decomposition of MoCl5* to MoCl4* + Cl* over silicon-terminated Mo3Si(110) with preadsorbed hydrogen (14.8 atoms/nm²), slab area 1.35 × 10⁻¹⁴ cm² per cell by harmonic transition-state theory on optB88-vdW//rev-vdW-DF2 (remark: the same calculation in rev-vdW-DF2 missed its lab check on clean surfaces' barriers; the layer rearranges into a higher form than its reference, and a lower one may exist; a lower path, on which other bonds change too, may exist; may be too fast, as any rise to the separated fragments isn't counted) => log₁₀ of the forward rate constant kf (s⁻¹) at 200 °C 8.8, log₁₀ of the forward rate constant kf (s⁻¹) at 300 °C 9.5, log₁₀ of the forward rate constant kf (s⁻¹) at 400 °C 10.0
bare TiN(100), ordered monolayer of the thiol C12H23F3S (R-SH → RS* + ½ H2, R = 12,12,12-trifluorododecyl), 4.48 molecules per nm², 2 per cell by optB88-vdW on rev-vdW-DF2 geometries (remark: not checked against measurements) => ΔE_rxn per molecule (vs uncoated surface + gas, negative if favourable) -2.66 eV
Pt2Si (I4/mmm), free-standing 1.32 nm thick (101) film, 12 atomic layers, both faces Pt-terminated and cut 0.82 Å above the next Si layer by DFT-r2SCAN => relaxed interlayer distance between layers 1 and 2 from the top 0.511 angstrom, relaxed interlayer distance between layers 2 and 3 from the top 0.922 angstrom, relaxed interlayer distance between layers 3 and 4 from the top 1.603 angstrom
vacant In site near the boundary between Al2O3 and In0.5Ga0.5As(110), In0.5Ga0.5As side of interface 2, 2.6 Å in, lower In0.5Ga0.5As (110) face against Al2O3, 4 As first neighbours by DFT-HSE06 (remark: one site in one model; one charge is only metastable; includes a wider rearrangement of the stack; the carrier is trapped on other atoms nearby; the defect moves or rebonds away from this site; not converged with the cell's size; a charge may be bound only by the small cell; an unsure charge correction; this method missed its lab check; includes rebonding) => defect level above the In0.5Ga0.5As VBM for a change of charge from -2 to -3 with atoms frozen in the initial-state geometry 1.43 eV, Franck-Condon shift in the final state of the -2 → -3 charge transition 0.86 eV, defect level above the In0.5Ga0.5As VBM for a change of charge from -3 to -2 with atoms frozen in the initial-state geometry 0.01 eV, Franck-Condon shift in the final state of the -3 → -2 charge transition 0.56 eV, mass-weighted displacement ΔQ between charge states -2 and -3 5.5 amu^½ Å
a-Ga2O3, Ga atom (bonded to 4 O; 3.24 Å from the defect) at an O vacancy holding one H (charge -1; as H on metal; the missing O was bonded to 3 Ga; nearest metals Ga at 1.6 Å, Ga at 1.9 Å, Ga at 2.1 Å, Ga at 3.2 Å and Ga at 3.4 Å) by HSE06 on r²SCAN geometries (remark: such values missed their lab check; a learned potential made the glass; metals trap two of the electrons) => nuclear quadrupole coupling constant C_Q of ⁷¹Ga -17.1 MHz
pristine (-111) facet of m-HfO2, surface O atom (bonded to 2 Hf, and to Hf of the adsorbate; 0.1 Å above the adsorbate-free surface's top heavy atom) beside intact adsorbed HfI4, adsorbate coverage of 0.76 per nm² by HSE06 ΔSCF on r²SCAN+rVV10 geometries (remark: its lab check passed, but had no case like this) => O 1s core ionization energy (relative to the vacuum level of the surface with no adsorbate, calibrated using one experimental peak) 535.56 eV, O 1s BE shift from the substrate signal 0.08 eV
3C-SiC (F-43m), Pb on Si's site, neutral by PBEsol (partly with r²SCAN force constants) + T-matrix (remark: not checked against measurements; from a small supercell, whose images affect the defect strongly) => f_res,min from the phonon scattering phase shifts, sharp or broad resonance 3.3 THz
non-crystalline In–Ga–Zn oxide with [In]:[Ga]:[Zn] = 2:1:2, 10 O atoms (those within 4 Å of the defect) at interstitial H (charge -1; as H on metal; nearest metals Zn at 1.6 Å, Ga at 1.8 Å, In at 2.8 Å, In at 3.1 Å and In at 3.3 Å) by DFT-r2SCAN (remark: not checked against measurements; a learned potential made the glass; usually not the lowest form at this charge; without the cell's charged background, about 0.2 eV higher per unit of positive charge) => average O 1s XPS binding-energy shift (initial-state approximation, referenced to the same atoms without the defect) -0.22 eV
layered hexagonal (held flat) AlN with Be on 25% of the cation sites and Hf on 25% of the cation sites, stress-free, one quasi-random Al24Be12Hf12N48 cell by HSE06 on r²SCAN+rVV10 geometries (remark: not checked against measurements) => energy difference from the wurtzite phase, E − E_wurtzite 147.1 meV per formula unit
missing Si atom close to the Al2O3/Si(001) heterointerface, 0.2 Å into the Si from interface 1, the upper (001) face of Si against Al2O3, at a site bonded to 2 O + 2 Si by DFT-r2SCAN (remark: one site in one model; one charge is only metastable; includes a wider rearrangement of the stack; the carrier is trapped on other atoms nearby; its rebonding leaves an atom further out short of a bond; the same calculation in HSE06 missed its lab check) => thermodynamic charge-state transition energy (0/-2) from the top of the silicon valence band 1.28 eV
surface decomposition of CH3CH2CH2C* to CH3CH2CHC* + H* on the Al termination of Ni2Al3(10-11) by harmonic transition-state theory on RPBE//rev-vdW-DF2 => log₁₀ of the forward rate constant kf (s⁻¹) at 200 °C 1.8, log₁₀ of the forward rate constant kf (s⁻¹) at 300 °C 3.8, log₁₀ of the forward rate constant kf (s⁻¹) at 400 °C 5.2, 300 °C reverse rate constant per site at unit coverages, log10(k/s⁻¹) 5.9
Ge impurity at the (10-13) symmetric tilt boundary with [1-210] tilt axis in hexagonal close-packed Ru, 0.67 nm² per solute atom by DFT-PBEsol (remark: only its sign in r2SCAN was checked against measurements) => solute-induced change in the work of separation per solute atom in the Rice-Wang model, lowest-energy site on either fracture surface (negative = embrittling) -1.48 eV
Ag(111) (clean surface), ordered monolayer of the amine C8H19N (R-NH2 → RNH2*, R = octyl), packing density 5.56 molecules/nm², 2 per supercell by rev-vdW-DF2 (remark: this kind of calculation missed its lab check; such tilts were far too large; not every molecule is bonded to the surface) => average angle between the molecular tails and the surface normal 23.5 deg
amorphous In-Ga-Zn oxide (In:Ga:Zn = 5:1:6), O atom (bonded to 2 In and 2 Zn; 2.76 Å from the defect) at interstitial H (charge -1; as a hydroxyl; nearest metals Zn at 2.2 Å, Zn at 2.4 Å, In at 2.5 Å, Zn at 2.7 Å and In at 2.7 Å) by DFT-r2SCAN (remark: such values missed their lab check; a learned potential made the glass; it may ionize in a larger cell; metals trap two of the electrons, and in HSE06 such forms are almost never as stable as charge +1) => ¹⁷O C_Q 4.36 MHz, η (EFG) 0.45
amorphous gallium zinc oxide with an atomic Ga:Zn ratio of 5:1, O atom (bonded to 3 Ga; 3.63 Å from the defect) at an O vacancy holding one H (charge +1; as H on metal; the missing O was bonded to 3 Ga; nearest metals Ga at 1.8 Å, Ga at 2.1 Å, Ga at 2.9 Å, Ga at 3.1 Å and Ga at 3.7 Å) by DFT-r2SCAN (remark: not checked against measurements; a learned potential made the glass; includes a lasting rearrangement of the glass; without the cell's charged background, about 0.2 eV higher per unit of positive charge; with the core hole its sign may differ) => initial-state ΔBE(O 1s) vs. the O mean in the defect-free film -0.12 eV, initial-state chemical shift of the O 1s XPS binding energy from the same atom's defect-free value -0.13 eV
ordered Ga0.25Al0.75P (P-43m), Sb-on-Ga substitution, ordered alloy by DFT-HSE06 => maximum stable charge state 2 e, lowest stable charge state q 0.00 e
single Co adatom on 1.5% biaxially tensile-strained Ta(110) by RPBE (remark: the same calculation in r2SCAN+rVV10 missed its lab check on metal adatoms; functionals disagree on its spin) => Ead, free-atom reference (negative for exothermic adsorption) -4.369 eV
C (Fd-3m), Mg on C's site next to N on C's site, charge +1, spin 1, about C3v symmetry, nucleus: C with 4 C at 1.52 to 1.55 Å, 2.32 Å from the atom with the most spin, mean of 6 alike by DFT-HSE06 => isotropic ¹³C hyperfine coupling constant 12.0 MHz, anisotropic ¹³C HFC A_aniso (A∥ = A_iso + 2A_aniso) 2.55 MHz, N↑ − N↓ in the atom's Voronoi cell 0.036 electrons, s-projected spin magnetization within the atom's PAW sphere 0.004 electrons, net p-electron spin within the atom's projector augmented-wave sphere 0.024 electrons
bare (110) surface of NiAl, ordered monolayer of the thiol C6HF5S (R-SH → RS* + ½ H2, R = pentafluorophenyl), packing density 3.46 molecules/nm², 2 per supercell by optB88-vdW on rev-vdW-DF2 geometries (remark: not checked against measurements; noisy by about 0.05 eV) => WF of the uncoated surface 4.89 eV
amorphous In-Ga-Zn oxide (In:Ga:Zn = 1:1:2), Ga atom (bonded to 4 O and 1 H; to 4 O without the defect; 1.72 Å from the defect) at an O vacancy holding one H (charge -1; as H on metal; the missing O was bonded to 1 In, 1 Ga and 2 Zn; nearest metals In at 1.6 Å, Ga at 1.6 Å, Zn at 2.5 Å, Ga at 2.9 Å and Zn at 2.9 Å) by LAK on r²SCAN geometries (remark: such values missed their lab check; a learned potential made the glass; metals trap two of the electrons, and in HSE06 such forms are almost never as stable as charge +1; the sign means little, as η is near 1) => nuclear quadrupole coupling constant C_Q of ⁷¹Ga 15.2 MHz
O at an interstitial site in amorphous InGaZnO4 formed by cooling at 3 K/ps, at a site where it rests at charge 0 as a peroxide ion, with O bonded to Zn at 2.08 Å, Ga at 2.20 Å, Zn at 2.21 Å, and O bonded to Ga at 1.93 Å, In at 2.20 Å by DFT-r2SCAN (remark: a learned potential made the glass; not checked against measurements, and a related check on crystals missed; the RPA puts such levels lower in energy; one site in one model; includes a lasting rearrangement of the glass) => trap depth Ec − Et (0/2-) 0.93 eV
F-decorated regular Ge-Ge bond near the Ge(001)/nitrided GeO2 interface, d_int = 1.1 Å (in Ge, from interface #2) by HISS (remark: one site in one model; one charge is only metastable; the same calculation in HSE06 missed its lab check) => thermodynamic charge-state transition energy (+1/0) from the top of the germanium valence band 0.98 eV
non-crystalline In–Ga–Zn oxide with [In]:[Ga]:[Zn] = 3:2:1, O atom (bonded to 1 In, 1 Ga and 1 Zn; 1.48 Å from the defect) at interstitial H (charge -1; as a hydroxyl; nearest metals Ga at 2.3 Å, Zn at 2.6 Å, In at 2.7 Å, Ga at 2.7 Å and Ga at 3.0 Å) by DFT-r2SCAN (remark: not checked against measurements; a learned potential made the glass; it may ionize in a larger cell; metals trap two of the electrons, and in HSE06 such forms are almost never as stable as charge +1; without the cell's charged background, about 0.2 eV higher per unit of positive charge; with the core hole its sign may differ) => initial-state ΔBE(O 1s) vs. the O mean in the defect-free film 0.16 eV, initial-state chemical shift of the O 1s XPS binding energy from the same atom's defect-free value 0.40 eV
interstitially incorporated Al in amorphous Ta36Si14N50, optimized from starting points in the largest free-volume pockets, avg. over sites by PBEsol on r²SCAN geometries (remark: not checked against measurements; a learned potential made the glass; the glass settled further at some sites; an estimate, as the glass settled further at some sites) => solution energy with respect to elemental bulk Al -0.59 eV